wurtzite ZnO, point defect Ni_Zn, ground-state configuration in each charge state; HSE06 (remark: a doubtful electronic state; not checked against measurements); transition level above the valence band top at a hydrostatic volume change of -1.5% (+1/0) 1.022 eV; transition level above the valence band top at a hydrostatic volume change of +1.5% (+1/0) 1.032 eV; transition level above the valence band top at +2% biaxial strain in the (001) plane (+1/0) 1.028 eV; transition level above the valence band top at -1% strain under uniaxial stress along [100] in the most favourable orientation (+1/0) 0.998 eV; transition level above the valence band top at +1% strain under uniaxial stress along [100] in the most favourable orientation (+1/0) 0.998 eV
alpha-Al2O3, point defect N_O, ground-state configuration in each charge state; HSE06 (remark: the supercell may bias an open shell's anisotropy; not checked against measurements); transition level above the valence band top at a hydrostatic volume change of -1.5% (0/-1) 2.959 eV; transition level above the valence band top at a hydrostatic volume change of +1.5% (0/-1) 2.916 eV; transition level above the valence band top at -2% biaxial strain in the (001) plane (0/-1) 2.944 eV; transition level above the valence band top at +2% biaxial strain in the (001) plane (0/-1) 2.734 eV; transition level above the valence band top at -1% strain under uniaxial stress along [100] in the most favourable orientation (0/-1) 2.937 eV; transition level above the valence band top at +1% strain under uniaxial stress along [100] in the most favourable orientation (0/-1) 2.915 eV
3C-GaP, V_Ga–O_P, ground-state configuration in each charge state; HSE06 (remark: not checked against measurements); transition level above the valence band top at a hydrostatic volume change of -1.5% (-1/-2) 0.822 eV; transition level above the valence band top at a hydrostatic volume change of +1.5% (-1/-2) 0.855 eV; transition level above the valence band top at +2% biaxial strain in the (001) plane in the most favourable orientation (-1/-2) 0.775 eV; transition level above the valence band top at -1% strain under uniaxial stress along [110] in the most favourable orientation (-1/-2) 0.811 eV; transition level above the valence band top at +1% strain under uniaxial stress along [110] in the most favourable orientation (-1/-2) 0.824 eV
cubic AlAs, H_i–V_As, ground-state configuration in each charge state; HSE06 (remark: not checked against measurements); transition level above the valence band top at a hydrostatic volume change of -1.5% (0/-1) 1.837 eV; transition level above the valence band top at a hydrostatic volume change of +1.5% (0/-1) 1.845 eV; transition level above the valence band top at -1% strain under uniaxial stress along [110] in the most favourable orientation (0/-1) 1.791 eV; transition level above the valence band top at +1% strain under uniaxial stress along [110] in the most favourable orientation (0/-1) 1.779 eV
ordered Hf0.5Zr0.5O2 (Pc), point defect F_O, ordered alloy, lowest-energy configuration for each charge state; HSE06 (remark: the supercell may bias an open shell's anisotropy; its two charges lie on unlike sites or axes; not checked against measurements); transition level above the valence band top at a hydrostatic volume change of -1.5% (+1/0) 5.324 eV; transition level above the valence band top at a hydrostatic volume change of +1.5% (+1/0) 5.235 eV; transition level above the valence band top at +2% biaxial strain in the (001) plane (+1/0) 5.260 eV; transition level above the valence band top at -1% strain under uniaxial stress along [100] (+1/0) 5.244 eV; transition level above the valence band top at +1% strain under uniaxial stress along [100] (+1/0) 5.305 eV
α-quartz SiO2 (P3221), Hg on Si's site, in its lowest form at each charge; HSE06 (remark: the supercell may bias an open shell's anisotropy; not checked against measurements); transition level above the valence band top at a hydrostatic volume change of -1.5% (-1/-2) 3.776 eV; transition level above the valence band top at a hydrostatic volume change of +1.5% (-1/-2) 3.757 eV; transition level above the valence band top at -2% biaxial strain in the (001) plane (-1/-2) 3.758 eV; transition level above the valence band top at -1% strain under uniaxial stress along [100] in the most favourable orientation (-1/-2) 3.751 eV; transition level above the valence band top at +1% strain under uniaxial stress along [100] in the most favourable orientation (-1/-2) 3.740 eV
β-Ga2O3 (C2/m), Cl on O's site next to N on O's site, in its lowest form at each charge; HSE06 (remark: the pair may not be bound; the supercell may bias an open shell's anisotropy; its two charges lie on unlike sites or axes; not checked against measurements); transition level above the valence band top at a hydrostatic volume change of -1.5% (+2/+1) 1.281 eV; transition level above the valence band top at a hydrostatic volume change of +1.5% (+2/+1) 1.365 eV; transition level above the valence band top at -2% biaxial strain in the (001) plane (+2/+1) 1.061 eV; transition level above the valence band top at +2% biaxial strain in the (001) plane (+2/+1) 1.474 eV; transition level above the valence band top at -1% strain under uniaxial stress along [100] (+2/+1) 1.240 eV; transition level above the valence band top at +1% strain under uniaxial stress along [100] (+2/+1) 1.404 eV
wurtzite AlN (P63mc), O_N–O_N, ground-state configuration in each charge state; HSE06 (remark: not checked against measurements); transition level above the valence band top at a hydrostatic volume change of -1.5% (0/-2) 5.496 eV; transition level above the valence band top at a hydrostatic volume change of +1.5% (0/-2) 5.399 eV; transition level above the valence band top at -2% biaxial strain in the (001) plane (0/-2) 5.744 eV; transition level above the valence band top at +2% biaxial strain in the (001) plane (0/-2) 5.159 eV; transition level above the valence band top at -1% strain under uniaxial stress along [100] in the most favourable orientation (0/-2) 5.541 eV; transition level above the valence band top at +1% strain under uniaxial stress along [100] in the most favourable orientation (0/-2) 5.438 eV
diamond cubic Si (Fd-3m), Cd on Si's site, in its lowest form at each charge; HSE06 (remark: the spin is unsure); transition level above the valence band top at a hydrostatic volume change of -1.5% (+1/0) 0.193 eV; transition level above the valence band top at a hydrostatic volume change of +1.5% (+1/0) 0.210 eV; transition level above the valence band top at -1% strain under uniaxial stress along [110] in the most favourable orientation (+1/0) 0.095 eV; transition level above the valence band top at +1% strain under uniaxial stress along [110] in the most favourable orientation (+1/0) 0.114 eV
bixbyite In2O3 (Ia-3), point defect Co_In, ground-state configuration in each charge state; HSE06 (remark: the supercell may bias an open shell's anisotropy; its two charges lie on unlike sites or axes; not checked against measurements); transition level above the valence band top at a hydrostatic volume change of -1.5% (0/-1) 2.146 eV; transition level above the valence band top at a hydrostatic volume change of +1.5% (0/-1) 2.003 eV; transition level above the valence band top at -2% biaxial strain in the (001) plane in the most favourable orientation (0/-1) 2.150 eV; transition level above the valence band top at +2% biaxial strain in the (001) plane in the most favourable orientation (0/-1) 1.959 eV; transition level above the valence band top at -1% strain under uniaxial stress along [110] in the most favourable orientation (0/-1) 2.096 eV; transition level above the valence band top at +1% strain under uniaxial stress along [110] in the most favourable orientation (0/-1) 2.064 eV
MgO (Fm-3m), point defect Fe_Mg, ground-state configuration in each charge state; HSE06 (remark: the supercell may bias an open shell's anisotropy; not checked against measurements); transition level above the valence band top at a hydrostatic volume change of -1.5% (0/-1) 6.051 eV; transition level above the valence band top at a hydrostatic volume change of +1.5% (0/-1) 5.956 eV; transition level above the valence band top at -2% biaxial strain in the (001) plane in the most favourable orientation (0/-1) 6.044 eV; transition level above the valence band top at +2% biaxial strain in the (001) plane in the most favourable orientation (0/-1) 5.921 eV; transition level above the valence band top at -1% strain under uniaxial stress along [110] in the most favourable orientation (0/-1) 5.995 eV; transition level above the valence band top at +1% strain under uniaxial stress along [110] in the most favourable orientation (0/-1) 5.948 eV
sinoite (Si2N2O), point defect N_O, ground-state configuration in each charge state; HSE06 (remark: the supercell may bias an open shell's anisotropy; not checked against measurements); transition level above the valence band top at a hydrostatic volume change of -1.5% (0/-1) 2.118 eV; transition level above the valence band top at a hydrostatic volume change of +1.5% (0/-1) 2.086 eV; transition level above the valence band top at -2% biaxial strain in the (001) plane (0/-1) 2.198 eV; transition level above the valence band top at +2% biaxial strain in the (001) plane (0/-1) 2.046 eV; transition level above the valence band top at -1% strain under uniaxial stress along [100] (0/-1) 2.160 eV; transition level above the valence band top at +1% strain under uniaxial stress along [100] (0/-1) 2.038 eV
wurtzite GaN (P63mc), Li on Ga's site next to O on N's site, in its lowest form at each charge; HSE06 (remark: not checked against measurements); transition level above the valence band top at a hydrostatic volume change of -1.5% (+1/0) 0.158 eV; transition level above the valence band top at a hydrostatic volume change of +1.5% (+1/0) 0.212 eV; transition level above the valence band top at -2% biaxial strain in the (001) plane (+1/0) 0.110 eV; transition level above the valence band top at +2% biaxial strain in the (001) plane (+1/0) 0.149 eV; transition level above the valence band top at -1% strain under uniaxial stress along [100] in the most favourable orientation (+1/0) 0.163 eV; transition level above the valence band top at +1% strain under uniaxial stress along [100] in the most favourable orientation (+1/0) 0.183 eV
3C-SiC, point defect Ir_Si, ground-state configuration in each charge state; HSE06 (remark: not checked against measurements); transition level above the valence band top at a hydrostatic volume change of -1.5% (+1/0) 1.869 eV; transition level above the valence band top at a hydrostatic volume change of +1.5% (+1/0) 1.846 eV; transition level above the valence band top at -2% biaxial strain in the (001) plane in the most favourable orientation (+1/0) 1.675 eV; transition level above the valence band top at +2% biaxial strain in the (001) plane in the most favourable orientation (+1/0) 1.630 eV; transition level above the valence band top at -1% strain under uniaxial stress along [110] in the most favourable orientation (+1/0) 1.763 eV; transition level above the valence band top at +1% strain under uniaxial stress along [110] in the most favourable orientation (+1/0) 1.787 eV
InGaZnO4 (P2/m), vanadium replacing Ga, cation-ordered structure, lowest-energy configuration for each charge state; HSE06 (remark: the supercell may bias an open shell's anisotropy; not checked against measurements); transition level above the valence band top at a hydrostatic volume change of -1.5% (+1/0) 2.531 eV; transition level above the valence band top at a hydrostatic volume change of +1.5% (+1/0) 2.560 eV; transition level above the valence band top at -2% biaxial strain in the (001) plane (+1/0) 2.733 eV; transition level above the valence band top at +2% biaxial strain in the (001) plane (+1/0) 2.382 eV; transition level above the valence band top at -1% strain under uniaxial stress along [100] (+1/0) 2.558 eV; transition level above the valence band top at +1% strain under uniaxial stress along [100] (+1/0) 2.535 eV
beta-Si3N4 (P63/m), C_Si–B_Si, ground-state configuration in each charge state; HSE06 (remark: the supercell may bias an open shell's anisotropy; its two charges lie on unlike sites or axes; not checked against measurements); transition level above the valence band top at a hydrostatic volume change of -1.5% (+1/0) 0.560 eV; transition level above the valence band top at a hydrostatic volume change of +1.5% (+1/0) 0.620 eV; transition level above the valence band top at -2% biaxial strain in the (001) plane (+1/0) 0.451 eV; transition level above the valence band top at +2% biaxial strain in the (001) plane (+1/0) 0.743 eV; transition level above the valence band top at -1% strain under uniaxial stress along [100] in the most favourable orientation (+1/0) 0.534 eV; transition level above the valence band top at +1% strain under uniaxial stress along [100] in the most favourable orientation (+1/0) 0.600 eV
anatase (TiO2), point defect Fe_Ti, ground-state configuration in each charge state; HSE06 (remark: the supercell may bias an open shell's anisotropy; not checked against measurements); transition level above the valence band top at a hydrostatic volume change of -1.5% (0/-1) 1.187 eV; transition level above the valence band top at -1% strain under uniaxial stress along [100] (0/-1) 1.156 eV
wurtzite BeO (P63mc), H_i–F_O, ground-state configuration in each charge state; HSE06 (remark: not checked against measurements); transition level above the valence band top at a hydrostatic volume change of -1.5% (0/-2) 8.623 eV; transition level above the valence band top at a hydrostatic volume change of +1.5% (0/-2) 8.465 eV; transition level above the valence band top at -2% biaxial strain in the (001) plane (0/-2) 8.514 eV; transition level above the valence band top at +2% biaxial strain in the (001) plane (0/-2) 8.432 eV; transition level above the valence band top at -1% strain under uniaxial stress along [100] in the most favourable orientation (0/-2) 8.563 eV; transition level above the valence band top at +1% strain under uniaxial stress along [100] in the most favourable orientation (0/-2) 8.534 eV
zincblende Si0.5Ge0.5 (F-43m), P_Si–P_Ge, ordered alloy, lowest-energy configuration for each charge state; HSE06 (remark: not checked against measurements); transition level above the valence band top at a hydrostatic volume change of -1.5% (+1/0) 0.507 eV; transition level above the valence band top at a hydrostatic volume change of +1.5% (+1/0) 0.482 eV; transition level above the valence band top at -2% biaxial strain in the (001) plane in the most favourable orientation (+1/0) 0.397 eV; transition level above the valence band top at +2% biaxial strain in the (001) plane in the most favourable orientation (+1/0) 0.284 eV; transition level above the valence band top at -1% strain under uniaxial stress along [110] in the most favourable orientation (+1/0) 0.400 eV; transition level above the valence band top at +1% strain under uniaxial stress along [110] in the most favourable orientation (+1/0) 0.416 eV
C (Fd-3m), interstitial H, in its lowest form at each charge; HSE06; transition level above the valence band top at a hydrostatic volume change of -1.5% (+1/0) 1.651 eV; transition level above the valence band top at a hydrostatic volume change of +1.5% (+1/0) 1.527 eV; transition level above the valence band top at -2% biaxial strain in the (001) plane in the most favourable orientation (+1/0) 1.606 eV; transition level above the valence band top at +2% biaxial strain in the (001) plane in the most favourable orientation (+1/0) 1.203 eV; transition level above the valence band top at -1% strain under uniaxial stress along [110] in the most favourable orientation (+1/0) 1.507 eV; transition level above the valence band top at +1% strain under uniaxial stress along [110] in the most favourable orientation (+1/0) 1.432 eV
A-type La2O3, O_i–Al_La, ground-state configuration in each charge state; HSE06 (remark: the pair may not be bound; the supercell may bias an open shell's anisotropy; not checked against measurements); transition level above the valence band top at a hydrostatic volume change of -1.5% (+1/0) 1.007 eV; transition level above the valence band top at a hydrostatic volume change of +1.5% (+1/0) 1.147 eV; transition level above the valence band top at -2% biaxial strain in the (001) plane (+1/0) 1.017 eV; transition level above the valence band top at -1% strain under uniaxial stress along [100] in the most favourable orientation (+1/0) 1.042 eV; transition level above the valence band top at +1% strain under uniaxial stress along [100] in the most favourable orientation (+1/0) 1.061 eV
m-HfO2, point defect Ti_i, ground-state configuration in each charge state; HSE06 (remark: the supercell may bias an open shell's anisotropy; not checked against measurements); transition level above the valence band top at a hydrostatic volume change of -1.5% (+4/+3) 2.119 eV; transition level above the valence band top at a hydrostatic volume change of +1.5% (+4/+3) 2.297 eV; transition level above the valence band top at -2% biaxial strain in the (001) plane (+4/+3) 2.127 eV; transition level above the valence band top at +2% biaxial strain in the (001) plane (+4/+3) 2.346 eV; transition level above the valence band top at -1% strain under uniaxial stress along [100] (+4/+3) 2.155 eV; transition level above the valence band top at +1% strain under uniaxial stress along [100] (+4/+3) 2.243 eV
rhombohedral LaAlO3, H_i–H_i, ground-state configuration in each charge state; HSE06 (remark: rough, as the host's stress is far from linear; not checked against measurements); transition level above the valence band top at a hydrostatic volume change of -1.5% (+2/0) 3.367 eV; transition level above the valence band top at a hydrostatic volume change of +1.5% (+2/0) 3.372 eV; transition level above the valence band top at +2% biaxial strain in the (001) plane (+2/0) 3.377 eV
zincblende GaAs (F-43m), H_i–N_As, ground-state configuration in each charge state; HSE06; transition level above the valence band top at a hydrostatic volume change of -1.5% (+1/0) 0.993 eV; transition level above the valence band top at a hydrostatic volume change of +1.5% (+1/0) 1.024 eV; transition level above the valence band top at -2% biaxial strain in the (001) plane in the most favourable orientation (+1/0) 0.904 eV; transition level above the valence band top at +2% biaxial strain in the (001) plane in the most favourable orientation (+1/0) 0.895 eV; transition level above the valence band top at -1% strain under uniaxial stress along [110] in the most favourable orientation (+1/0) 0.935 eV; transition level above the valence band top at +1% strain under uniaxial stress along [110] in the most favourable orientation (+1/0) 0.974 eV
monoclinic ZrO2, point defect Re_Zr, ground-state configuration in each charge state; HSE06 (remark: the supercell may bias an open shell's anisotropy; not checked against measurements); transition level above the valence band top at a hydrostatic volume change of -1.5% (+1/0) 3.097 eV; transition level above the valence band top at a hydrostatic volume change of +1.5% (+1/0) 2.918 eV; transition level above the valence band top at -2% biaxial strain in the (001) plane (+1/0) 3.134 eV; transition level above the valence band top at +2% biaxial strain in the (001) plane (+1/0) 2.951 eV; transition level above the valence band top at -1% strain under uniaxial stress along [100] (+1/0) 3.055 eV; transition level above the valence band top at +1% strain under uniaxial stress along [100] (+1/0) 2.946 eV
diamond-cubic Ge (Fd-3m), N on Ge's site next to interstitial O, in its lowest form at each charge; HSE06; transition level above the valence band top at a hydrostatic volume change of -1.5% (0/-1) 0.334 eV; transition level above the valence band top at a hydrostatic volume change of +1.5% (0/-1) 0.351 eV; transition level above the valence band top at -2% biaxial strain in the (001) plane in the most favourable orientation (0/-1) 0.246 eV; transition level above the valence band top at +2% biaxial strain in the (001) plane in the most favourable orientation (0/-1) 0.180 eV; transition level above the valence band top at -1% strain under uniaxial stress along [110] in the most favourable orientation (0/-1) 0.253 eV; transition level above the valence band top at +1% strain under uniaxial stress along [110] in the most favourable orientation (0/-1) 0.290 eV
HfSiO4 (I41/amd), H_i–V_Hf, ground-state configuration in each charge state; HSE06 (remark: not checked against measurements); transition level above the valence band top at a hydrostatic volume change of -1.5% (-1/-3) 1.961 eV; transition level above the valence band top at a hydrostatic volume change of +1.5% (-1/-3) 1.856 eV; transition level above the valence band top at -2% biaxial strain in the (001) plane (-1/-3) 1.999 eV; transition level above the valence band top at +2% biaxial strain in the (001) plane (-1/-3) 1.844 eV; transition level above the valence band top at -1% strain under uniaxial stress along [100] in the most favourable orientation (-1/-3) 1.950 eV; transition level above the valence band top at +1% strain under uniaxial stress along [100] in the most favourable orientation (-1/-3) 1.912 eV
rutile SnO2 (P42/mnm), Si on Sn's site, in its lowest form at each charge; HSE06 (remark: the supercell may bias an open shell's anisotropy; not checked against measurements); transition level above the valence band top at a hydrostatic volume change of -1.5% (+1/0) 0.434 eV; transition level above the valence band top at a hydrostatic volume change of +1.5% (+1/0) 0.526 eV; transition level above the valence band top at -2% biaxial strain in the (001) plane (+1/0) 0.418 eV; transition level above the valence band top at +2% biaxial strain in the (001) plane (+1/0) 0.604 eV; transition level above the valence band top at -1% strain under uniaxial stress along [100] (+1/0) 0.473 eV; transition level above the valence band top at +1% strain under uniaxial stress along [100] (+1/0) 0.489 eV
cubic Y2O3, point defect Hf_Y, ground-state configuration in each charge state; HSE06 (remark: the supercell may bias an open shell's anisotropy; its two charges lie on unlike sites or axes; not checked against measurements); transition level above the valence band top at a hydrostatic volume change of -1.5% (+1/0) 5.244 eV; transition level above the valence band top at a hydrostatic volume change of +1.5% (+1/0) 5.163 eV; transition level above the valence band top at -2% biaxial strain in the (001) plane in the most favourable orientation (+1/0) 5.235 eV; transition level above the valence band top at +2% biaxial strain in the (001) plane in the most favourable orientation (+1/0) 5.100 eV; transition level above the valence band top at -1% strain under uniaxial stress along [110] in the most favourable orientation (+1/0) 5.201 eV; transition level above the valence band top at +1% strain under uniaxial stress along [110] in the most favourable orientation (+1/0) 5.181 eV
alpha-quartz GeO2 (P3121), N on O's site, in its lowest form at each charge; HSE06 (remark: the supercell may bias an open shell's anisotropy; not checked against measurements); transition level above the valence band top at a hydrostatic volume change of -1.5% (0/-1) 3.529 eV; transition level above the valence band top at a hydrostatic volume change of +1.5% (0/-1) 3.528 eV; transition level above the valence band top at -2% biaxial strain in the (001) plane (0/-1) 3.518 eV; transition level above the valence band top at +2% biaxial strain in the (001) plane (0/-1) 3.512 eV; transition level above the valence band top at -1% strain under uniaxial stress along [100] in the most favourable orientation (0/-1) 3.531 eV; transition level above the valence band top at +1% strain under uniaxial stress along [100] in the most favourable orientation (0/-1) 3.533 eV